Computed values

According to optPBE-vdW, Cu2HgSnS4 (I-42m) has a lowest zone-centre optic mode frequency (negative when imaginary) of 39.94 cm-1.